Calculated properties

the reaction MoO2Cl2* → MoOCl2* + O* on Si-terminated Mo3Si(110) precovered with 14.8 H per nm², 1.35 nm² cell by RPBE//rev-vdW-DF2 (remark: the layer rearranges into a higher form than its reference, and a lower one may exist; a lower path, on which other bonds change too, may exist) → apparent activation barrier, referenced to the gas-phase reactant 0.40 eV, change in apparent activation energy relative to the clean surface, both measured from the gas phase 0.82 eV
H-terminated Ge(100)-(2×1) with one H per dimer atom, reaction Ge-H* + SiH2Cl2 → Ge-SiH2Cl* + HCl (ligand exchange on a hydrogen-ended surface), 1.28 nm² surface cell by r2SCAN+rVV10 (remark: not checked against measurements) → forward reaction barrier from the adsorbed state 1.67 eV, saddle-point energy relative to the separated reactants 1.38 eV, Ea,rev (from adsorbed products) 1.10 eV, overall energy barrier including desorption (largest rise from any state to a later one) 1.67 eV
amorphous indium-gallium oxide (2:1 In:Ga), O atom (of a hydroxyl; neighbours In at 2.19 Å (which has 6 O), In at 2.23 Å (6 O), In at 2.40 Å (5 O); H at 0.980 Å; 0.98 Å from the defect) at interstitial H (charge +1; as a hydroxyl; nearest metals In at 2.6 Å, In at 2.6 Å, In at 2.9 Å, In at 3.2 Å and Ga at 3.4 Å), broadening of 1 eV, energy axis shifted so the ZnO peak matches experiment by r2SCAN with half a core hole (remark: not checked against measurements; a learned potential made the glass) → O K-edge XAS peak cross-section (1st of 3 peaks) 0.77 Mb, O K-edge XAS peak cross-section (peak 2 of 3) 1.47 Mb, O K-edge absorption cross section at the 3rd of 3 peaks 0.42 Mb
bixbyite In2O3 (space group Ia-3), interstitial N, net spin 0 μB at charge +3 and 1 μB at charge +2 by HISS (remark: such values missed their lab check) → relaxation energy in charge state +3, from the equilibrium geometry of charge state +2 1.54 eV, relaxation energy in charge state +2, from the equilibrium geometry of charge state +3 1.66 eV